DFT results

Calculations on Pb3In2Se6 (C2/m) with r2SCAN meta-GGA yield a density of 7.07 g/cm³, an energy relative to competing phases of 68 meV per atom and an E_coh per atom of 3.20 eV/atom. Calculations on LuAlTe (P4/nmm) with DFT (PBEsol) yield a density of 7.73 g/cm³ and a Fermi-level density of states of 0.73 per eV per atom. With optB86b-vdW, we obtain for Tl₂Sn₂Te₃ (R3̄m) a density of 7.25 g/cm³ and an energy relative to competing phases of 29 meV per atom. Calculations on Pd₂GaSb (Pmn2₁) with r2SCAN meta-GGA yield a density of 9.40 g/cm³, an E_coh per atom of 3.90 eV/atom and a Fermi-level density of states of 0.266 per eV per atom.